| Formula | Space group | System | Method | Remark | Result |
|---|---|---|---|---|---|
| CuO | R3m | - | PBEsol+DMFT | - | max. long-lived d moment (PM state) 0.937 μ_B; largest instantaneous d-electron local moment 0.973 μ_B |
| barium nickel oxide Ba6Ni5O15 | R32 | at 3 GPa | PBEsol+DMFT | - | max. long-lived d moment (PM state) 1.922 μ_B; largest instantaneous d-electron local moment 1.949 μ_B |
| Mn-Rh-Pt compound MnRh2Pt6 | C2/m | - | PBEsol+DMFT | not the ground state | max. long-lived d moment (PM state) 3.750 μ_B; largest instantaneous d-electron local moment 3.889 μ_B |
| SrCu3Si4O12 | Im-3 | - | PBEsol+DMFT | - | max. long-lived d moment (PM state) 0.897 μ_B; largest instantaneous d-electron local moment 0.953 μ_B |
| MoWRu2Co4 | Amm2 | - | PBEsol+DMFT | - | max. long-lived d moment (PM state) 0.244 μ_B; largest instantaneous d-electron local moment 1.769 μ_B; mass enhancement factor 1.420 |
| Mn4CoRh7Al4 | P-43m | - | PBEsol+DMFT | - | max. long-lived d moment (PM state) 3.770 μ_B; largest instantaneous d-electron local moment 3.905 μ_B |
| hafnium vanadium nitride HfV2N3 | P2_1/m | in the unit cell of HfTi2N3 | PBEsol+DMFT | - | max. long-lived d moment (PM state) 0.877 μ_B; largest instantaneous d-electron local moment 1.937 μ_B; mass enhancement factor 1.958 |
| Mn-Cu-Al compound Mn4Cu3Al | Immm | - | PBEsol+DMFT | - | max. long-lived d moment (PM state) 0.865 μ_B; largest instantaneous d-electron local moment 2.186 μ_B; mass enhancement factor 1.916 |
| Fe-In compound FeIn4 | Im-3m | - | PBEsol+DMFT | - | max. long-lived d moment (PM state) 1.302 μ_B; largest instantaneous d-electron local moment 2.079 μ_B; mass enhancement factor 2.182 |
| calcium nickel titanium oxide Ca3NiTiO6 | R-3c | in the unit cell of Ca3NiMnO6 | PBEsol+DMFT | - | max. long-lived d moment (PM state) 1.878 μ_B; largest instantaneous d-electron local moment 1.919 μ_B |
| magnesium cobalt copper nitride Mg2CoCuN2 | Pmmm | - | PBEsol+DMFT | - | max. long-lived d moment (PM state) 1.638 μ_B; largest instantaneous d-electron local moment 1.917 μ_B |
| MnFeCo3Ni2Pd | C2/c | - | PBEsol+DMFT | - | max. long-lived d moment (PM state) 3.540 μ_B; largest instantaneous d-electron local moment 3.700 μ_B |
| Co-Fe-Ni compound Co4Fe3Ni | P-4m2 | at 6 GPa | PBEsol+DMFT | - | max. long-lived d moment (PM state) 1.549 μ_B; largest instantaneous d-electron local moment 2.255 μ_B; mass enhancement factor 2.581 |
| Fe-Co-Al compound FeCo5Al4 | P4/mmm | at 5 GPa | PBEsol+DMFT | - | max. long-lived d moment (PM state) 2.476 μ_B; largest instantaneous d-electron local moment 2.712 μ_B |
| NbSi3C4 | R3m | - | PBEsol+DMFT | - | max. long-lived d moment (PM state) 0.145 μ_B; largest instantaneous d-electron local moment 1.631 μ_B; mass enhancement factor 1.077 |
| V-Ru-Fe compound V5RuFe4 | P4/mmm | - | PBEsol+DMFT | - | max. long-lived d moment (PM state) 0.844 μ_B; largest instantaneous d-electron local moment 1.885 μ_B; mass enhancement factor 1.839 |
| nickel antimonide Ni7Sb | P-6m2 | - | PBEsol+DMFT | - | max. long-lived d moment (PM state) 0.355 μ_B; largest instantaneous d-electron local moment 1.042 μ_B; mass enhancement factor 2.013 |
| Nb-Co-Ni-Al compound NbCoNiAl | F-43m | biaxially strained by -1% in the (001) plane | PBEsol+DMFT | - | max. long-lived d moment (PM state) 0.433 μ_B; largest instantaneous d-electron local moment 1.716 μ_B; mass enhancement factor 1.528 |
| W-Mo-Ir-Co compound WMoIr2Co4 | Amm2 | - | PBEsol+DMFT | - | max. long-lived d moment (PM state) 0.363 μ_B; largest instantaneous d-electron local moment 1.769 μ_B; mass enhancement factor 1.516 |
| nickel copper chloride NiCuCl6 | R-3 | - | PBEsol+DMFT | - | max. long-lived d moment (PM state) 0.105 μ_B; largest instantaneous d-electron local moment 1.256 μ_B; mass enhancement factor 1.035 |
| Hf6CoSe2 | P-62m | - | PBEsol+DMFT | - | max. long-lived d moment (PM state) 0.100 μ_B; largest instantaneous d-electron local moment 1.439 μ_B; mass enhancement factor 1.044 |
| MnNiSeS | Pmm2 | +2% uniaxial strain along [010], other dimensions held | PBEsol+DMFT | - | max. long-lived d moment (PM state) 1.632 μ_B; largest instantaneous d-electron local moment 2.593 μ_B; mass enhancement factor 2.411 |
| Ti-Mo compound TiMo5 | P-3m1 | - | PBEsol+DMFT | - | max. long-lived d moment (PM state) 0.088 μ_B; largest instantaneous d-electron local moment 1.760 μ_B; mass enhancement factor 1.102 |
| CoN | P-6m2 | - | PBEsol+DMFT | - | max. long-lived d moment (PM state) 0.454 μ_B; largest instantaneous d-electron local moment 1.669 μ_B; mass enhancement factor 1.724 |
| Y-Pd-Cu-Ga compound YPd4Cu2Ga | R-3m | - | PBEsol+DMFT | - | max. long-lived d moment (PM state) 0.011 μ_B; largest instantaneous d-electron local moment 0.674 μ_B; mass enhancement factor 1.007 |
| Ni-In compound Ni2In3 | P-3m1 | - | PBEsol+DMFT | - | max. long-lived d moment (PM state) 0.031 μ_B; largest instantaneous d-electron local moment 0.953 μ_B; mass enhancement factor 1.215 |
| Li-Ti-Ir-Sn compound LiTiIrSn | F-43m | - | PBEsol+DMFT | - | max. long-lived d moment (PM state) 0.000 μ_B; largest instantaneous d-electron local moment 1.606 μ_B |
| SrPd4O8 | R-3m | - | PBEsol+DMFT | - | max. long-lived d moment (PM state) 1.517 μ_B; largest instantaneous d-electron local moment 1.640 μ_B |
| Pt3Ir2Co5 | P3m1 | +2.25% biaxial strain in the (0001) plane | PBEsol+DMFT | - | max. long-lived d moment (PM state) 1.294 μ_B; largest instantaneous d-electron local moment 1.793 μ_B; mass enhancement factor 2.618 |
| yttrium chromium silicide YCr2Si2 | I4/mmm | biaxially strained by +2% in the (001) plane | PBEsol+DMFT | - | max. long-lived d moment (PM state) 1.753 μ_B; largest instantaneous d-electron local moment 2.616 μ_B; mass enhancement factor 3.508 |
| Mo-Ir-Co compound Mo2IrCo5 | Amm2 | sheared by +0.75% between the [010] and [100] axes | PBEsol+DMFT | - | max. long-lived d moment (PM state) 0.373 μ_B; largest instantaneous d-electron local moment 1.773 μ_B; mass enhancement factor 1.563 |
| Y-Ni-Sn compound YNiSn2 | Cmcm | - | PBEsol+DMFT | - | max. long-lived d moment (PM state) 0.048 μ_B; largest instantaneous d-electron local moment 0.937 μ_B; mass enhancement factor 1.099 |